Simulation summary

ωB97M-V//r2SCAN+rVV10 predicts that the reaction Ti(acac)3* + Hacac(g) → Ti(acac)4* + H* (on O) at a top Ti atom (originally bonded to 5 O) on bare anatase TiO2(101) (1.55 nm² cell) (remark: not checked against measurements; a state may be metastable; crowded by its periodic images) has a reaction energy of the ligand's uptake of -1.05 eV.
optB88-vdW//rev-vdW-DF2 gives Ir(111): N2H4* → 2 NH2* (remark: not checked against measurements) a reaction energy for separately adsorbed reactants and products of -1.18 eV.
transition-state theory on r2SCAN+rVV10 predicts that the reaction PH3 → PH2* + H* (opening one of the surface's Si-Ge bonds) on 2×1 reconstruction of the Si0.5Ge0.5 (100) surface terminated with one hydrogen per dimerized atom (1.22 nm² cell, gas at 10 Pa) (remark: this method missed its lab check on sticking probabilities; one random arrangement of the alloy) has an Arrhenius activation energy of the reaction from the adsorbed state at 250 °C of 1.58 eV, a log10 of the pre-exponential factor for the reaction from the adsorbed state in s⁻¹ at 250 °C of 11.0, a log10(k/s⁻¹) from the adsorbed state at 250 °C of -4.2, a decadic logarithm of the reverse reaction rate constant, k in s⁻¹, at 250 °C of -3.4 and a log10 of the site-normalised forward rate (s⁻¹) at 250 °C, reverse step neglected of -12.7.
optB88-vdW//r2SCAN+rVV10 predicts that the reaction Ru(EtCp)(NC4H4) → Ru(EtCp)* + NC4H4* (Ru(EtCp)(NC4H4) = (ethylcyclopentadienyl)(pyrrolyl)ruthenium) at a full inhibitor layer of butanethiol (bound by BuSH → C4H9S* + ½ H2; 5.7 per nm²), less one molecule per cell, on bare Ru(0001) (1.57 nm² cell) (remark: not checked against measurements; an unconfirmed saddle; the inhibitors move aside, over an unknown barrier; the top may be a constrained point on the way into the layer) has an apparent barrier (transition state vs. separated reactants) of 1.80 eV, an activation barrier relative to the adsorbed state of 2.68 eV and a change in transition-state energy on inhibition, inhibited minus uninhibited, most favourable site on each surface of 4.95 eV.
LC-ωPBE-D3(BJ)/SMD//B3LYP-D4 gives the splitting of the silicon model compound Si(SiH3)2(OH)-SiH3 at the Si-Si bond by the HF2⁻ anion in water (3 further explicit waters, etchant at 1 mol/L, associative path) (remark: this method missed its lab check; the change with temperature is unreliable; rough, as its top isn't a saddle) a log10 of the reaction rate per bond in 1/s from the Eyring equation at 80 °C with 1 M etchant of -3.1.
r2SCAN with HSE06 band edges predicts that As_O in α-BeO (in the growth that favours it most, with chemical potentials relative to the elements of -0.3 eV for As and -5.85 eV for O) (remark: not converged with the cell's size; not checked against measurements) has a formation energy E_f of the defect with charge +2 for a Fermi level at the top of the valence band of 0.40 eV, a formation energy E_f of the defect with charge +1 for a Fermi level at the top of the valence band of 3.44 eV, a formation energy E_f of the defect with charge 0 for a Fermi level at the top of the valence band of 7.26 eV, a formation energy E_f of the defect with charge -1 for a Fermi level at the top of the valence band of 12.08 eV and a formation energy ΔE_f with the Fermi level at the center of the bandgap of 7.26 eV.
LAK + Boltzmann transport gives melt-quenched SiC thin film on bcc Mo(100) (layer of 44 atoms per nm², mean of 2 samples, 159 Å² surface cell) (remark: the same calculation in r2SCAN missed its lab check; a learned potential made the layer; the bare face reconstructs in this cell) a fraction of drift momentum lost in surface scattering, 1 - p (0 if specular) of 0.600 and a resistivity size-effect coefficient per surface, Δρ × t, thick-film limit of 8.07 μΩ cm nm.
optB88-vdW//rev-vdW-DF2 gives Al(CH3CH(CH3)O)Cl2 adsorbed at the (110) face of Al3Ti with Al termination (remark: the same calculation in rev-vdW-DF2 missed its lab check on binding energies) an adsorption Gibbs free energy ΔG_ads(T, p) at T = 200 °C and p = 10 Pa, harmonic approximation of -1.30 eV, an adsorption Gibbs free energy ΔG_ads(T, p) at T = 300 °C and p = 10 Pa, harmonic approximation of -1.01 eV and an adsorption Gibbs free energy ΔG_ads(T, p) at T = 400 °C and p = 10 Pa, harmonic approximation of -0.73 eV.